Task: estimate the DFT-r2SCAN result for Ba2Y2Sn2O [I4/mmm].
Answer: volume 31 Å³ per atom

Q: What does DFT-r2SCAN give for Ir3Pt5 [P4/mmm]?
A: The volume is 15 Å³ per atom.

Q: What does DFT-PBEsol give for BaSr2CaTe4 [P2/m, no. 10]?
A: The lowest optical phonon at the zone centre (negative if imaginary) is 45.05 cm⁻¹.

Task: estimate the r2SCAN+rVV10 result for carbon diselenide [Cmce, no. 64].
Answer: median energy of the optical transitions 3.567 eV

Q: What does DFT-PBEsol give for K2VBr6 [Fm-3m, no. 225] (spins alternating (111) planes)?
A: The volume is 29 Å³ per atom.

Task: estimate the DFT-HSE06 result for red lead [Pbam, no. 55].
Answer: calculated smallest direct gap 2.644 eV and hole mass (harmonic mean over directions) 0.662 m_e

Q: What does DFT-HSE06 give for Sr2HfSnO6 [P4/mmm, no. 123] (remark: doubtful: it includes the strain energy of another functional's geometry)?
A: The formation energy is -2.9 eV per atom.

Q: What does HSE06+BSE give for ZnAl2S2TeSe [P1, no. 1]?
A: The median energy of the optical transitions is 5.500 eV.

Task: estimate the DFT-HSE06 result for trimanganese silicide [Pm-3n, no. 223] (at 2 GPa).
Answer: magnetic moment 3.0 μB per atom

Q: What does DFT-PBEsol give for X2-yttrium orthosilicate [C2/c, no. 15] (+0.5% biaxial strain in the (010) plane)?
A: The electron effective mass is 0.54 electron masses.

Q: What does MACE-MPA-0 (machine-learned potential) give for Lu3PdNi2 [P4/mmm, no. 123] (on the lattice of Sc3PdNi2)?
A: The bulk modulus is 153 GPa.

Q: What does PET-OMat-S (machine-learned potential) give for La2Li3AlGa4 [P-4m2, no. 115]?
A: The shear modulus (Hill average) is 25.14 GPa, the Young's modulus (Hill average) is 64.64 GPa, the elastic constant C11 is 86.92 GPa, the elastic constant C12 is 19.57 GPa, the elastic constant C13 is 43.99 GPa and the elastic constant C33 is 63.09 GPa.

Task: estimate the ωB97X result for BeCdHgSe3 [P3m1, no. 156] (-0.5% biaxial strain in the (0001) plane).
Answer: calculated smallest direct gap 5.612 eV

Q: What does rev-vdW-DF2 give for niobium oxide dibromide [C2, no. 5]?
A: The formation energy is -1.8 eV per atom.

Q: What does M06-SX give for BaIrPtO6 [P312, no. 149] (+1% biaxial strain in the (0001) plane)?
A: The magnetic moment is 0.3 μB per atom.

Q: What does DFT-r2SCAN give for CsPdAu3C6N6 [P312, no. 149] (remark: doubtful: the average over energy may be far from the value at the Fermi level itself, and can even change the other way)?
A: The density of states within about 0.4 eV of the Fermi level is 0.329 states/eV per atom.

Task: estimate the DFT-r2SCAN result for In3Ga4N4As3 [R3m, no. 160].
Answer: volume 18 Å³ per atom

Q: What does DFT-PBEsol give for Ti2NbAl [P4/mmm, no. 123] (on the lattice of Ti2MoAl)?
A: The bulk modulus is 153 GPa.

Task: estimate the SevenNet-0 (machine-learned potential) result for L21 TiNi2Ga.
Answer: elastic constant C11 163.9 GPa, elastic constant C12 171.9 GPa and elastic constant C44 -22.01 GPa

Q: What does PET-OMat-S (machine-learned potential) give for Nb3TiC2N2 [P3m1, no. 156]?
A: The bulk modulus is 275 GPa.

Q: What does optB88-vdW give for Y4IrSe3 [Cmmm, no. 65] (on the lattice of Y4IrS3)?
A: The density of states within about 0.2 eV of the Fermi level is 0.623 states/eV per atom.

Task: estimate the rev-vdW-DF2 result for CuSn2O3 [P4mm] (-1.5% uniaxial strain along [110]).
Answer: density of states within about 0.4 eV of the Fermi level 0.277 states/eV per atom, energy relative to the unstrained cell 2.056 meV/atom and uniaxial stress, positive in tension -2.531 GPa

Q: What does DFT (LDA) give for IrMn [P4/mmm] (+0.5% biaxial strain in the (001) plane)?
A: The mean in-plane stress, positive in tension is 2.638 GPa.

Q: What does DFT-PBEsol give for CdSiN2 [I-42d, no. 122]?
A: The volume is 12 Å³ per atom.